Within MACE-MPA-0 (machine-learned potential), Co<sub>4</sub>HfSc<sub>3</sub> in Pmmm, orthorhombic ((001) plane strained biaxially by -1.5%) is found to have an average volume per atom of 15.1 Å3/atom.